La2Pd3GaSi4 (#115) / DFT-r2SCAN / mean La Bader volume 20.9 Å³ / mean Pd Bader volume 20.4 Å³ / mean Ga Bader volume 16.4 Å³ / mean Si Bader volume 16.3 Å³
Ca6Co5O15 (#5) / DFT-HSE06 / magnitude of the largest Co magnetic moment within atomic spheres 0.97 μB
Rb2UO2Cl4 (#12) / r2SCAN+rVV10 / mean Rb Bader volume 27.2 Å³ / mean U Bader volume 16.1 Å³ / mean O Bader volume 18.1 Å³ / mean Cl Bader volume 31.2 Å³
Ti2RhCu (#139) / DFT-r2SCAN / mean Bader effective charge Q_B of Ti 1.37 e / mean Bader effective charge Q_B of Rh -1.75 e / mean Bader effective charge Q_B of Cu -0.98 e
Ba2CaPd4Sb3 (#115) / r2SCAN+rVV10 / DOS at the Fermi level (SOC included) 0.48 per eV per atom
Sr4PbO5 (#79) / r2SCAN + SOC / spin-orbit-induced spin splitting in the valence band 0.00 meV / SOC-induced conduction-band spin splitting 11 meV / spin-splitting coefficient α for conduction electrons 0.10 eV Å
K2Tl2S3 (#12) / r2SCAN+rVV10 / conduction-band effective mass at 15° from the normal to the (001) plane 0.44 m₀ / electron mass parallel to the b-axis 0.66 m₀ / electron effective mass in a direction tilted 15 degrees from the a axis 1.8 m₀
Ba2BiAs2 (Cmmm) / r2SCAN+rVV10 / colour parameter L* 67 / CIE 1976 a* coordinate 5 / b* -6 / chroma C* 8
Sr2CaAu6 (#191) / DFT-r2SCAN / mean Sr Bader volume 18.4 Å³ / mean Ca Bader volume 14.6 Å³ / mean Au Bader volume 28.2 Å³
SrLaPdPt (#38) / DFT-r2SCAN / elastic stiffness constant C11 89.5 GPa / elastic stiffness constant C12 57.1 GPa / elastic stiffness constant C13 43.8 GPa / elastic stiffness constant C22 96.8 GPa / elastic stiffness constant C23 34.9 GPa / elastic stiffness constant C33 70.7 GPa
CrCoAs2 (#164) / DFT-r2SCAN / DOS at E_F 0.39 per eV per atom
Y5PtTe4 (I4/mmm) / r2SCAN+rVV10 / colour parameter L* 54 / CIE 1976 a* coordinate 1 / b* -12 / chroma C* 12
Ag3TeI (R3) / r2SCAN+rVV10 shifted to the HSE06 gap / refractive index extrapolated to infinite wavelength 2.89 / high-frequency dielectric constant ε_∞ 8.33 / real part of the complex refractive index at 589 nm 3.25 / long-wavelength Δn 0.093 / birefringence value (Δn) at λ = 589 nm 0.118 / direct absorption edge (α = 1 μm⁻¹) 1.64 eV
CuAu2PS4 (#1) / DFT-r2SCAN / Cu 3d orbital occupancy per atom 9.8 / DOS-weighted average of E − E_VBM over occupied Cu 3d states -2.00 eV / Au 5d orbital occupancy per atom 9.6 / DOS-weighted average of E − E_VBM over occupied Au 5d states -3.71 eV / P 3p orbital occupancy per atom 2.8 / S 3p orbital occupancy per atom 4.5
CaHfAu2 (#123) / DFT-r2SCAN / formation energy from the elements -0.63 eV per atom
Zn3GaAl (#186) / DFT-r2SCAN / distance between nearest zinc atoms 2.68 Å / d_NN(Zn–Al) 2.74 Å / d_NN(Zn–Ga) 2.79 Å
KPuSn2Cl8 (#2) / r2SCAN+rVV10 / d_NN(Sn–Cl) 2.53 Å / d_NN(Pu–Cl) 2.72 Å / d_NN(K–Cl) 3.04 Å
K2LiZnBr5 (Cmc21) / r2SCAN+rVV10 shifted to the HSE06 gap / direct absorption edge (α = 1 μm⁻¹) 4.47 eV / calculated absorption edge offset above E_g 0.30 eV / direct absorption edge (α = 10 μm⁻¹) 6.24 eV / coefficient of direct absorption for 589 nm light 0.00 per μm / ideal solar cell efficiency for a 0.5 μm thick absorber with direct absorption only 0.0 %
HgP2 (P43212) / DFT-r2SCAN / cohesive energy per atom 2.42 eV per atom / ρ_calc 6.31 g cm⁻³ / energy of formation including the spin-orbit interaction -0.034 eV per atom
Ag2RhIn (#123) / DFT-r2SCAN / Ag-site V_zz 7.91 ×10²¹ V/m² / EFG asymmetry (Ag) 0.49 / Rh-site V_zz -5.09 ×10²¹ V/m² / EFG asymmetry (Rh) 0.00 / In-site V_zz 10.0 ×10²¹ V/m² / EFG asymmetry (In) 0.00
ZrCo4Ge6 (#121) / DFT-r2SCAN / magnetic moment at the Zr site 0.14 μB / magnetic moment at the Co site 0.29 μB
LaPTe (#62) / r2SCAN+rVV10 / formation energy from the elements -1.43 eV per atom
Hg2SiO4 (#70) / r2SCAN+rVV10 / mean atomic volume 13.8 Å3/atom
Sc2Rh5B2Sb (#127) / DFT-r2SCAN / compression modulus 206 GPa